First-principles data

Al2O3 on In3GaZn2O8 (both amorphous), O vacancy with added N (charge +1; 5.2 Å into the amorphous Al2O3 from the interface; nearest its centre are N at 0.0 Å, O at 1.5 Å and Al at 1.9 Å) in a stack by PBEsol on HSE06 geometries (remark: atoms' shifts narrowly missed their lab check; one small model of the interface; includes a wider rearrangement of the stack) -> initial-state Al 2p binding-energy shift caused by the defect (one atom 3.2 Å from the defect's centre) 0.54 eV, initial-state O 1s binding-energy shift caused by the defect (one atom 3.3 Å from the defect's centre) 0.36 eV, initial-state Al 2p binding-energy shift caused by the defect (one atom 3.4 Å from the defect's centre) 0.16 eV
Mo(110)–amorphous Al2O3–Mo(110) junction with O added at an areal density of 6.2 nm⁻², Nb on Al's site (2.1 Å into the amorphous Al2O3 from the electrode's outer plane; nearest its centre are Nb at 0.0 Å, O at 2.0 Å and O at 2.0 Å) in a stack by PBEsol on r²SCAN geometries (remark: atoms' shifts narrowly missed their lab check; one small model of the interface; the stack has a lower, rebuilt form) -> initial-state Al 2p binding-energy shift caused by the defect (one atom 3.5 Å from the defect's centre) 0.01 eV, initial-state O 1s binding-energy shift caused by the defect (one atom 3.5 Å from the defect's centre) -0.28 eV, initial-state Al 2p binding-energy shift caused by the defect (one atom 3.6 Å from the defect's centre) 0.02 eV